{"formula": "Nb2B3", "sg": "Cmcm, #63", "xc": "DFT-r2SCAN", "E_f [eV per atom]": -0.82}
{"formula": "LuBi7Sb8O32", "sg": "C2, #5", "xc": "DFT-r2SCAN", "E_f [eV per atom]": -1.62}
{"formula": "Lu2CSe", "sg": "R-3m, #166", "xc": "DFT-r2SCAN", "E_f [eV per atom]": -1.40}
{"formula": "Ca3SnTe4", "sg": "P4/mmm, #123", "xc": "r2SCAN+rVV10", "E_f [eV per atom]": -1.50}
{"formula": "CuPt2S4", "sg": "P2/m", "xc": "r2SCANh", "E_f [eV per atom]": -0.47}
{"formula": "La6GeSb2", "sg": "Amm2, #38", "xc": "r2SCAN+rVV10", "E_f [eV per atom]": -0.97}
{"formula": "CO2", "sg": "P4_2/mnm, #136", "xc": "rev-vdW-DF2", "E_f [eV per atom]": -1.36}
{"formula": "AgZn2GaSe4", "sg": "I-42m, #121", "xc": "HSE06+D3", "E_f [eV per atom]": -0.67}
{"formula": "Ba4OF6", "sg": "P4_2/nmc, #137", "xc": "PBE0", "E_f [eV per atom]": -3.79}
{"formula": "Sc15MgC8", "sg": "P3m1", "xc": "DFT-r2SCAN", "E_f [eV per atom]": -0.51}
{"formula": "Sc3ZrO", "sg": "P4/mmm, #123", "xc": "DFT-r2SCAN", "E_f [eV per atom]": -1.18}
{"formula": "K3AuTe", "sg": "Cmcm, #63", "xc": "DFT-r2SCAN", "E_f [eV per atom]": -0.82}
{"formula": "ZrTi16Fe15", "sg": "Fm-3m, #225", "xc": "DFT-r2SCAN", "E_f [eV per atom]": -0.15}
{"formula": "AlS", "sg": "R3m, #160", "xc": "rev-vdW-DF2", "E_f [eV per atom]": -0.96}
{"formula": "Ca2Sn3O8", "sg": "C2/m, #12", "xc": "r2SCAN+rVV10", "E_f [eV per atom]": -2.40}
{"formula": "Pb5Bi3", "sg": "I4/mcm, #140", "xc": "r2SCAN+rVV10", "E_f [eV per atom]": 0.02}